DFT results

We ran RPBE on a regular silicon–oxygen bond near the interface of amorphous SiO2 on β-Ga2O3(-201) (1.7 Å into the amorphous SiO2 from interface 1, total charge 0, reaction: Si-O + HF → Si-F + H-O) (remark: one path at one site in one model; the bonds that change differ from those named; an end point may not be fully relaxed; the top is that of the reactants' approach, before the bond breaks; not checked against measurements) and found that its energy of the transition state relative to the neutral site alone and HF in the gas is 1.41 eV.
We ran r²SCAN+rVV10 on a regular As-As bond near the Al2O3/As-terminated GaAs(001) interface (1.0 Å into the GaAs from interface 1, the upper As-terminated (001) face of GaAs against Al2O3, total charge 0, reaction: among the atoms of As-As + HF, a step that breaks As-H and forms As-H) (remark: one path at one site in one model; a more direct path may be much lower; not checked against measurements) and found that its energy of the transition state relative to the neutral site alone and HF in the gas is -0.64 eV.
We ran r²SCAN on a regular aluminum–oxygen bond near the interface of Al2O3 on germanium(001) (0.9 Å into the amorphous Al2O3 from interface 1, the upper (001) face of Ge against Al2O3, total charge 0, reaction: Al-O + HF → Al-F + H-O) (remark: one path at one site in one model; a route with other bond changes is lower; not checked against measurements) and found that its energy of the transition state relative to the neutral site alone and HF in the gas is 0.53 eV.